Calculated properties

At the r²SCAN ΔSCF on r²SCAN+rVV10 geometries level, a surface Zn atom (bonded to 3 O, and to Br of the adsorbate; 1.1 Å below the adsorbate-free surface's top heavy atom; one of 2 alike) beside the adsorbed product of the step O-H* + SnBr4 → O-SnBr3* + HBr on hydroxylated wurtzite ZnO(0001) (5.6 bridging OH/nm²) (at a coverage of 0.92/nm²) (remark: its lab check passed, but had no case like this; the slab has an unscreened polarization field; the slab's own field lowers the top's lines by roughly 0.2 eV against the substrate's; the product may have lower forms) shows a XPS chemical shift of Zn 2p3/2 from the substrate component of 0.46 eV and a Zn 2p3/2 initial-state shift vs. the substrate line of 0.29 eV.